{"formula": "OH-terminated Si(111) (one OH per surface Si atom)", "case": "band of the Si-O stretch of OH bonded to Si (mixed with the motion of the slab's own bonds; the lower in wavenumber of 2 such; 7 modes per cell) at the reacting site before the step O-H* + HfCl4 → O-HfCl3* + HCl, simulation cell of 1.2 nm²", "xc": "rev-vdW-DF2", "remark": "an idealized termination", "intensity-weighted ⟨ν̃_harm⟩ [1/cm]": 768}
{"formula": "amorphous InGaZnO4 surface carrying 6.9 × 10¹⁴ OH/cm²", "case": "band of the Ga-O stretch of O bonded to two Ga and two Zn (one mode per cell) at the reacting site before the step O-H* + O-ZnEt* → (O)2Zn* + C2H6 (earlier: ZnEt2 binds at O-H and loses Et as C2H6), simulation cell of 1.2 nm²", "xc": "PBEsol", "remark": "such values missed their lab check in r2SCAN+rVV10; one small patch, and a learned potential made the glass; less sure, as it couples to atoms that were held", "harmonic frequency [1/cm]": 485}